Calculated properties

Formula & Symmetry & Case & Functional & Remark & Band gap (from the highest filled to the lowest empty level, so zero if the guest adds carriers, at r2SCAN's highest stress) [eV] \\
\hline
silicon & Fd-3m, #227 & ordered alloy formed by replacing 1 out of every 32 Si atoms with As, neutral Si31As supercell, space group I-43m, uniaxial tension along [111], all other stress components relaxed & HSE06 on r²SCAN geometries & on a coarse k-mesh that may miss the band edges & 0.00 \\